Computed values

amorphous indium zinc oxide with an atomic In:Zn ratio of 2:1, Zn atom (bonded to 4 O; 2.96 Å from the defect) at an O vacancy holding two H (charge +2; as one H on metal and a hydroxyl; the missing O was bonded to 1 In and 2 Zn; nearest metals Zn at 1.7 Å, In at 2.1 Å, Zn at 2.5 Å, In at 3.4 Å and In at 3.5 Å)
functional: LAK on r2SCAN geometries
remark: such values missed their lab check; a learned potential made the glass
C_Q(⁶⁷Zn): -26.9 MHz

amorphous indium zinc oxide with an atomic In:Zn ratio of 1:2, Zn atom (bonded to 4 O at 1.95 to 2.01 Å), pristine, quenched model 6
functional: r2SCAN meta-GGA
remark: such values missed their lab check; a learned potential made the glass; the sign means little, as η is near 1
C_Q(⁶⁷Zn): 6.0 MHz
quadrupolar asymmetry parameter ηQ: 0.93

amorphous indium zinc oxide with an atomic In:Zn ratio of 5:1, Zn atom (bonded to 5 O at 2.01 to 2.19 Å), pristine, quenched model 5
functional: r2SCAN meta-GGA
remark: such values missed their lab check; a learned potential made the glass
C_Q(⁶⁷Zn): -9.0 MHz
quadrupolar asymmetry parameter ηQ: 0.49

amorphous In-Zn oxide (In:Zn = 1:5), Zn atom (bonded to 4 O; 3.45 Å from the defect) at an O vacancy (charge +2; the missing O was bonded to 4 Zn; nearest metals Zn at 2.1 Å, Zn at 2.4 Å, Zn at 2.5 Å, Zn at 3.1 Å and Zn at 3.2 Å)
functional: r2SCAN meta-GGA
remark: such values missed their lab check; a learned potential made the glass; includes a lasting rearrangement of the glass
C_Q(⁶⁷Zn): -14.5 MHz
quadrupolar asymmetry parameter ηQ: 0.56

amorphous In-Ga-Zn-O (In:Ga:Zn = 5:1:3), Zn atom (neighbours O at 2.01, 2.03, 2.05, 2.08, 2.39 and 2.40 Å; nearest metal In at 3.11 Å; 3.78 Å from the defect) at an O vacancy (charge +2; the missing O was bonded to 2 In and 2 Zn; nearest metals Zn at 1.8 Å, Zn at 2.0 Å, In at 2.4 Å, In at 2.4 Å and Ga at 3.1 Å)
functional: HSE06 on r2SCAN geometries
remark: such values missed their lab check; a learned potential made the glass; includes a lasting rearrangement of the glass
C_Q(⁶⁷Zn): 22.4 MHz
quadrupolar asymmetry parameter ηQ: 0.73

amorphous In-Zn oxide (In:Zn = 1:1), Zn atom (bonded to 4 O at 1.93 to 2.00 Å), defect-free, quenched sample 7
functional: HSE06 on r2SCAN geometries
remark: such values missed their lab check; a learned potential made the glass
C_Q(⁶⁷Zn): 17.3 MHz

amorphous gallium zinc oxide with an atomic Ga:Zn ratio of 1:5, Zn atom (bonded to 3 O at 1.81 to 2.04 Å), pristine, quenched model 7
functional: r2SCAN meta-GGA
remark: such values missed their lab check; a learned potential made the glass
C_Q(⁶⁷Zn): 48.4 MHz
quadrupolar asymmetry parameter ηQ: 0.89

amorphous In-Ga-Zn-O (In:Ga:Zn = 1:4:1), Zn atom (bonded to 5 O at 1.99 to 2.29 Å), pristine, quenched model 6
functional: HSE06 on r2SCAN geometries
remark: such values missed their lab check; a learned potential made the glass
C_Q(⁶⁷Zn): 15.5 MHz

amorphous Ga-Zn oxide (Ga:Zn = 1:2), Zn atom (bonded to 4 O; 2.35 Å from the defect) at an O vacancy with one H 3.9 Å away (charge -1; as H on metal; the missing O was bonded to 4 Zn; the metals nearest to the vacant site are Zn at 1.6 Å, Zn at 1.8 Å, Zn at 1.9 Å, Zn at 2.1 Å and Zn at 2.9 Å)
functional: r2SCAN meta-GGA
remark: such values missed their lab check; a learned potential made the glass; it may ionize in a larger cell; metals trap two of the electrons, and in HSE06 such forms are almost never as stable as charge +1
C_Q(⁶⁷Zn): 29.5 MHz
quadrupolar asymmetry parameter ηQ: 0.19

amorphous In-Ga-Zn oxide (In:Ga:Zn = 1:1:2), Zn atom (bonded to 4 O; 3.38 Å from the defect) at interstitial H (charge +1; as a hydroxyl; nearest metals Zn at 2.4 Å, Zn at 2.6 Å, Ga at 2.6 Å, In at 2.8 Å and Ga at 2.8 Å)
functional: HSE06 on r2SCAN geometries
remark: such values missed their lab check; a learned potential made the glass
C_Q(⁶⁷Zn): -7.4 MHz

amorphous gallium zinc oxide with an atomic Ga:Zn ratio of 1:1, Zn atom (bonded to 4 O; to 3 O without the defect; 2.55 Å from the defect) at interstitial H (charge -1; as a hydroxyl; nearest metals Zn at 2.4 Å, Zn at 2.4 Å, Zn at 2.5 Å, Zn at 2.6 Å and Ga at 2.7 Å)
functional: LAK on r2SCAN geometries
remark: such values missed their lab check; a learned potential made the glass; metals trap two of the electrons; includes a lasting rearrangement of the glass
C_Q(⁶⁷Zn): -27.6 MHz

amorphous In-Ga-Zn oxide (In:Ga:Zn = 1:3:6), Zn atom (bonded to 4 O; to 5 O without the defect; 2.69 Å from the defect) at interstitial H (charge -1; as a hydroxyl; nearest metals Ga at 2.5 Å, Zn at 2.7 Å, Ga at 2.8 Å, Zn at 2.9 Å and In at 2.9 Å)
functional: HSE06 on r2SCAN geometries
remark: such values missed their lab check; a learned potential made the glass; metals trap two of the electrons, and in HSE06 such forms are almost never as stable as charge +1; includes a lasting rearrangement of the glass
C_Q(⁶⁷Zn): -27.2 MHz

amorphous indium zinc oxide with an atomic In:Zn ratio of 1:3, Zn atom (bonded to 4 O and 1 H; to 4 O without the defect; 1.93 Å from the defect) at interstitial H (charge -1; as H on metal; nearest metals Zn at 1.6 Å, Zn at 1.9 Å, In at 2.2 Å, Zn at 3.0 Å and Zn at 3.1 Å)
functional: LAK on r2SCAN geometries
remark: such values missed their lab check; a learned potential made the glass; usually not the lowest form at this charge
C_Q(⁶⁷Zn): 23.9 MHz

amorphous In-Ga-Zn-O (In:Ga:Zn = 3:2:1), Zn atom (bonded to 4 O; 3.38 Å from the defect) at interstitial H (charge -1; as H on metal; nearest metals Zn at 1.7 Å, In at 2.0 Å, Ga at 3.0 Å, In at 3.3 Å and Zn at 3.4 Å)
functional: LAK on r2SCAN geometries
remark: such values missed their lab check; a learned potential made the glass; usually not the lowest form at this charge; includes a lasting rearrangement of the glass
C_Q(⁶⁷Zn): 15.1 MHz

amorphous In-Ga-Zn oxide (In:Ga:Zn = 2:3:1), Zn atom (bonded to 5 O; 3.35 Å from the defect) at an O vacancy with one H 6.0 Å away (charge -1; as H on metal; the missing O was bonded to 1 In and 2 Ga; the metals nearest to the vacant site are In at 2.0 Å, Zn at 2.3 Å, Ga at 2.5 Å, Ga at 3.0 Å and In at 3.1 Å)
functional: LAK on r2SCAN geometries
remark: such values missed their lab check; a learned potential made the glass; it may ionize in a larger cell; metals trap two of the electrons, and in HSE06 such forms are almost never as stable as charge +1
C_Q(⁶⁷Zn): -10.8 MHz

amorphous In-Ga-Zn-O (In:Ga:Zn = 4:2:3), Zn atom (bonded to 5 O; to 4 O without the defect; 3.23 Å from the defect) at an O vacancy holding one H (charge -1; as H on metal; the missing O was bonded to 1 In, 1 Ga and 2 Zn; nearest metals Zn at 1.6 Å, Ga at 1.7 Å, Zn at 2.0 Å, In at 2.6 Å and Zn at 3.2 Å)
functional: HSE06 on r2SCAN geometries
remark: such values missed their lab check; a learned potential made the glass; it may ionize in a larger cell; metals trap two of the electrons, and in HSE06 such forms are almost never as stable as charge +1
C_Q(⁶⁷Zn): 37.6 MHz

amorphous gallium zinc oxide with an atomic Ga:Zn ratio of 2:1, Zn atom (neighbours O at 1.92, 1.98 and 2.08 Å; H at 1.75 Å; nearest metal Zn at 2.95 Å; 1.75 Å from the defect) at an O vacancy with one H 3.0 Å away (charge -1; as H on metal; the missing O was bonded to 2 Ga and 2 Zn; the metals nearest to the vacant site are Ga at 1.1 Å, Ga at 1.7 Å, Zn at 2.5 Å, Ga at 3.2 Å and Zn at 3.4 Å)
functional: LAK on r2SCAN geometries
remark: such values missed their lab check; a learned potential made the glass; metals trap two of the electrons; includes a lasting rearrangement of the glass
C_Q(⁶⁷Zn): -20.9 MHz
quadrupolar asymmetry parameter ηQ: 0.84

amorphous In-Ga-Zn-O (In:Ga:Zn = 2:1:1), Zn atom (bonded to 4 O; 2.72 Å from the defect) at interstitial H (charge -1; as H on metal; nearest metals Ga at 1.6 Å, In at 2.6 Å, Ga at 2.7 Å, Zn at 2.7 Å and Ga at 2.8 Å)
functional: r2SCAN meta-GGA
remark: such values missed their lab check; a learned potential made the glass; usually not the lowest form at this charge
C_Q(⁶⁷Zn): 29.5 MHz
quadrupolar asymmetry parameter ηQ: 0.24

amorphous In-Ga-Zn oxide (In:Ga:Zn = 1:3:2), Zn atom (bonded to 5 O at 1.90 to 2.38 Å), defect-free, quenched sample 6
functional: HSE06 on r2SCAN geometries
remark: such values missed their lab check; a learned potential made the glass
C_Q(⁶⁷Zn): -26.6 MHz

amorphous In-Ga-Zn oxide (In:Ga:Zn = 2:1:3), Zn atom (bonded to 5 O; 3.64 Å from the defect) at interstitial H (charge +1; as a hydroxyl; nearest metals In at 2.5 Å, Zn at 2.6 Å, In at 2.6 Å, Zn at 2.7 Å and Zn at 2.8 Å)
functional: HSE06 on r2SCAN geometries
remark: such values missed their lab check; a learned potential made the glass; the sign means little, as η is near 1
C_Q(⁶⁷Zn): -14.9 MHz

amorphous InGaZnO4 (cooled at 3 K/ps), Zn atom (bonded to 4 O; 3.39 Å from the defect) at an O vacancy with one H 2.2 Å away (charge -1; as H on metal; the missing O was bonded to 1 In, 1 Ga and 2 Zn; the metals nearest to the vacant site are Ga at 1.7 Å, Zn at 1.8 Å, Zn at 2.3 Å, In at 2.4 Å and Zn at 2.9 Å)
functional: r2SCAN meta-GGA
remark: such values missed their lab check; a learned potential made the glass; metals trap two of the electrons, and in HSE06 such forms are almost never as stable as charge +1
C_Q(⁶⁷Zn): -24.6 MHz
quadrupolar asymmetry parameter ηQ: 0.69

amorphous In-Ga-Zn-O (In:Ga:Zn = 5:1:6), Zn atom (bonded to 4 O at 1.88 to 2.02 Å), pristine, quenched model 6
functional: HSE06 on r2SCAN geometries
remark: such values missed their lab check; a learned potential made the glass
C_Q(⁶⁷Zn): 24.8 MHz

amorphous In-Ga-Zn-O (In:Ga:Zn = 4:1:1), Zn atom (bonded to 5 O; to 4 O without the defect; 2.70 Å from the defect) at interstitial H (charge -1; as a hydroxyl; nearest metals Zn at 2.4 Å, In at 2.5 Å, Zn at 2.7 Å, In at 2.8 Å and In at 3.0 Å)
functional: r2SCAN meta-GGA
remark: such values missed their lab check; a learned potential made the glass; it may ionize in a larger cell; metals trap two of the electrons, and in HSE06 such forms are almost never as stable as charge +1
C_Q(⁶⁷Zn): 8.6 MHz
quadrupolar asymmetry parameter ηQ: 0.57

amorphous In-Ga-Zn oxide (In:Ga:Zn = 1:1:4), Zn atom (bonded to 4 O; 3.56 Å from the defect) at an O vacancy with one H 3.4 Å away (charge -1; as H on metal; the missing O was bonded to 1 Ga and 2 Zn; the metals nearest to the vacant site are Zn at 1.6 Å, Zn at 1.7 Å, Zn at 2.1 Å, Zn at 2.2 Å and Zn at 3.3 Å)
functional: LAK on r2SCAN geometries
remark: such values missed their lab check; a learned potential made the glass; it may ionize in a larger cell; metals trap two of the electrons, and in HSE06 such forms are almost never as stable as charge +1; includes a lasting rearrangement of the glass
C_Q(⁶⁷Zn): 14.2 MHz

amorphous In-Ga-Zn-O (In:Ga:Zn = 1:2:1), Zn atom (bonded to 4 O; 3.46 Å from the defect) at an O vacancy (charge +2; the missing O was bonded to 1 In, 2 Ga and 1 Zn; nearest metals In at 2.2 Å, Ga at 2.3 Å, Ga at 2.3 Å, Zn at 2.4 Å and Ga at 3.2 Å)
functional: LAK on r2SCAN geometries
remark: such values missed their lab check; a learned potential made the glass; includes a lasting rearrangement of the glass
C_Q(⁶⁷Zn): 25.3 MHz